At the DD-PBE0 on HSE06 geometries level, interstitial oxygen paired with interstitial fluorine in diamond cubic silicon (space group Fd-3m) (charge 0, spin 1/2, about Cs symmetry, nucleus: Si with 4 Si at 2.34 to 2.36 Å, 5.39 Å from the atom with the most spin, mean of 2 alike) (remark: this charge is never the stable one; the isotropic part lacks core polarization) shows an isotropic ²⁹Si hyperfine coupling a of -51.7 MHz and an axial ²⁹Si hyperfine coupling b (A∥ = a + 2b) of -2.94 MHz.